Q: What does r2SCAN+SOC give for InGaAl4P2Bi4 (space group Cm)?
A: The formation energy from the elements is -0.14 eV per atom.

Q: What does PET-OMAD-S (machine-learned potential) give for La2PdCu (space group Amm2) (remark: doubtful: it relaxed to a cell whose proportions differ from the given one's by over 8%)?
A: The formation energy from the elements is -0.53 eV per atom.

Task: estimate the r²SCAN result for Pd2Au2Al (space group I4/mmm).
Answer: formation energy from the elements -0.52 eV per atom

Task: estimate the GGA-PBEsol result for MnCo4 (space group I4/m) (remark: doubtful).
Answer: formation energy from the elements 0.04 eV per atom

Q: What does HSE06 give for zinc aluminum telluride (space group P-42m) (remark: doubtful: it includes the strain energy of another functional's geometry)?
A: The formation energy from the elements is -0.59 eV per atom.

Task: estimate the HSE06 result for V2MoN3 (space group R32).
Answer: formation energy from the elements -1.01 eV per atom

Task: estimate the GGA-PBEsol result for AlSi (space group P2_1/m).
Answer: formation energy from the elements 0.13 eV per atom

Task: estimate the rVV10 result for Hf2NbS3Te3 (space group P3m1).
Answer: formation energy from the elements -1.02 eV per atom

Task: estimate the LAK result for NaLi2SeCl (space group I4mm).
Answer: formation energy from the elements -1.57 eV per atom

Task: estimate the LAK result for CuHg2GaS4 (space group I-42m) (remark: doubtful: it includes the strain energy of another functional's geometry).
Answer: formation energy from the elements -0.41 eV per atom

Task: estimate the GGA-PBEsol result for CsK2CeCl6 (space group R3).
Answer: formation energy from the elements -2.12 eV per atom

Task: estimate the r²SCAN result for In3GaN2Sb2 (space group Cm).
Answer: formation energy from the elements 0.05 eV per atom

Q: What does HSE06 give for Ru5Ni (space group P-6m2)?
A: The formation energy from the elements is 0.10 eV per atom.

Q: What does GGA-PBEsol give for BaTiAsPS8 (space group P3)?
A: The formation energy from the elements is -0.76 eV per atom.

Q: What does SevenNet-l3i5 (machine-learned potential) give for MgSm2Y (space group P4mm)?
A: The formation energy from the elements is -0.05 eV per atom.

Task: estimate the MACE-MPA-0 (machine-learned potential) result for ZnY3C (space group Pm-3m).
Answer: formation energy from the elements -0.29 eV per atom